| crystal | space group | case | functional | remark | result |
|---|---|---|---|---|---|
| Zr2Ti3C5 | Immm, orthorhombic | - | r2SCAN | - | formation energy from the elements -0.98 eV per atom |
| La3Cu2BiO8 | P4mm, tetragonal | - | r2SCAN | doubtful: the average over energy may be far from the value at the Fermi level itself, and can even change the other way | electronic density of states near the Fermi level (within about 0.4 eV) 0.169 states/eV per atom |
| MgZn6Se7 | R3m | neutral Se vacancy (site 1 of 7), 42-atom cell | r2SCAN+D3(BJ)-ATM | - | computed largest E_g near the Fermi energy 1.928 eV; computed E_gap (HOMO-LUMO) 1.928 eV |
| CuGa2AsSe2 (010) surface | Cmc2_1, orthorhombic | film 3.4 angstroms in thickness | vdW-DF | - | IP 5.16 eV |
| AlB7P6As2 | P3m1, trigonal | B_P (q = 0) defect (site 1 of 6), 48-atom supercell, referenced to the pure elements | PET-OMAD-S (machine-learned potential) | - | formation energy 3.03 eV |
| Ga3As2Sb | P-4m2 | neutral Sb-on-As antisite (site 3 of 3), 24-atom cell | r2SCAN | - | average outward relaxation of the first-neighbor shell around the defect 0.120 angstrom; largest atomic shift in the host crystal 0.122 angstrom |
| LaIr2GeP | P4/nmm | neutral Ir vacancy (5-fold site), 30-atom cell, from the pure elements | PET-OMat-S (machine-learned potential) | - | formation energy 1.17 eV |
| Ag4Zn3 | Cmmm, orthorhombic | - | OFR2 | - | electronic density of states near the Fermi level (within about 0.4 eV) 0.335 states/eV per atom |
| In2Ga3P5 (100) surface | I-4m2, tetragonal | film 5.9 angstroms in thickness | vdW-DF3-opt2 | - | CBM depth below vacuum 5.00 eV |
| Cs2CaZn2Se2S2 | C2/m, monoclinic | - | PBEsol | - | volume per atom 27.0 Å3/atom |
| Sc3Co2Pd | P4/mmm | Ni substituting for Co, 1 in 8 | r2SCAN | - | electronic density of states near the Fermi level (within about 0.4 eV) 0.403 states/eV per atom; spin polarization ratio near the Fermi energy 37.05 %; M_tot per cell 4.379 Bohr magnetons; largest atomic spin magnetic moment 1.347 Bohr magnetons |
| Mg3IrCu2 | P-3m1 | - | r2SCAN+rVV10+SOC | - | electronic density of states near the Fermi level (within about 0.4 eV) 0.303 states/eV per atom |
| Sn3Ge3Si | P1, triclinic | Ge_Sn (q = 0) defect (site 1 of 6), 42-atom supercell, referenced to the pure elements | HSE06 | doubtful: it includes the strain energy of another functional's geometry | formation energy -0.05 eV |
| Hf3Ni4Si4 | Immm, orthorhombic | Va_Ni (q = 0) defect, 33-atom supercell, referenced to the pure elements | r2SCAN-L | doubtful: it includes the strain energy of another functional's geometry | formation energy 1.90 eV |
| MgScPtCu | F-43m, cubic | Ga_Pt defect, site fraction 1/8 | r2SCAN | - | unit-cell parameter a 6.402 angstrom; average distance from the impurity site to the 8 nearest atoms 2.802 angstrom; atomic volume change ΔΩ/Ω_0 0.346 % |
| KSrSb | P63/mmc | (10-10) surface, 15.0 Å film | r2SCAN | - | surface energy γ 0.92 J m-2 |
| gamma-MoC | P-6m2 | Pt substituting for Mo, 1 in 18 | r2SCAN | - | unit-cell parameter a 2.915 angstrom; c lattice constant 2.816 angstrom; average distance from the impurity site to the 6 nearest atoms 2.264 angstrom; atomic volume change ΔΩ/Ω_0 0.242 % |
| Ta2Mo3 | I4/mmm, tetragonal | Va_Mo (q = 0) defect (8-fold site), 25 atoms/cell | r2SCAN | - | average outward relaxation of the first-neighbor shell around the defect -0.053 angstrom; largest atomic shift in the host crystal 0.054 angstrom |
| AuAgIn | P3m1, trigonal | - | TM | doubtful | electronic density of states near the Fermi level (within about 0.4 eV) 0.294 states/eV per atom |
| Fe2CoGe | F-43m, cubic | Mn_Fe defect (next to 4 Co and 4 Fe), site fraction 1/16 | PBEsol+DMFT | - | largest lasting magnetic moment of any d shell in the paramagnetic regime 3.313 Bohr magnetons; maximum instantaneous local moment of a d shell 3.517 Bohr magnetons |
| AgNiO2 | - | (100) film, about 10 Å thick (on the ordered crystal's own axes) | HSE06 | - | net magnetic moment μ 0.25 Bohr magnetons per atom |
| In3Al2P4As (010) surface | Imm2, orthorhombic | film 8.1 angstroms in thickness | r2SCAN | - | surface energy γ 0.79 J m-2 |
| SrMgAg | Pnma, orthorhombic | - | vdW-DF-cx | - | formation energy from the elements -0.28 eV per atom |
| Nb5W | Cmmm, orthorhombic | W_Nb (q = 0) defect (next to 8 Nb), 24-atom cell, Nb-rich growth conditions | r2SCAN | - | formation energy 0.04 eV |